Computed values

Mo(110) (bare) against a-Si3N4 terminated by NH2 at 4.3 per nm² and NH at 4.3 per nm², initial uptake of MoCl5 after the inhibitor ethanol (100 Pa; a layer with a one-molecule gap in each cell wherever it stays), precursor at 10 Pa by transition-state theory on optB88-vdW//r2SCAN+rVV10 (no better than guessing on published processes) (remark: r2SCAN+rVV10 missed its lab check on sticking probabilities; first steps on ideal surfaces, not a film's selectivity; one patch of a glass that a learned potential made; the slab has a lower form; this approach missed its lab check on selectivity; uptake on Mo(110) is rough; uptake on Si3N4 is rough) => log10 of the uptake rate ratio of Mo(110) to Si3N4 at 250 °C 0.0, log10 of the uptake rate ratio of Mo(110) to Si3N4 at 400 °C 0.0, log10 of the uptake rate ratio of Mo(110) to Si3N4 at 550 °C 0.4